Computed values

r2SCAN+rVV10 run on MgMnVTe3 (P-6m2) finished: magnetic moment = 0.0 μB/atom
r2SCAN+rVV10 run on AgGaP2Se6 (No. 163) finished: magnetic moment = 0.0 μB/atom
vdW-DF3-opt2 run on KDyS2 (R-3m) (remark: 4f moments left out) finished: magnetic moment = 0.0 μB/atom
r2SCAN run on RbCr5Te6Se2 (No. 12) finished: magnetic moment = 1.1 μB/atom